Simulation summary

Q: What does DFT (r2SCAN) give for MgAgAs-type LuAuSn (remark: doubtful: so small a gap may close between the k-points)?
A: The computed Eg is 0.1 eV.

Q: What does PBE+D3 give for a sheet of SnO?
A: The computed Eg is 2.5 eV.